Simulation summary

AuPd5 (space group C2/m, monoclinic) by r²SCAN => spin stiffness D 687 meV Å², exchange stiffness parameter 5.1 pJ/m